- RhCoPt2 (space group C2/m), -2% uniaxial strain along [001]: GGA-PBEsol atomic volume 13.6 Å^3/atom